Calculated properties

formula	space group	theory	2p-projected electron count per O site in the occupied bands	band center ε_2p − EF of occupied O states [eV]
CuPtTaO₆	P4₂nm	r2SCAN+U	4.9	-3.58